DFT results

When AuBaF6Fe in C2, No. 5 is calculated with HSE06 (remark: doubtful: two programs disagree under PBEsol), the calculated band gap is 2.87 eV.